Q: What does r²SCAN give for ThHf2N4 in Pnma, orthorhombic?
A: The total magnetic moment per atom is 0.00 μB per atom.

Task: estimate the r²SCAN result for CaZnSiO4 in Pnma, orthorhombic.
Answer: total magnetic moment per atom 0.00 μB per atom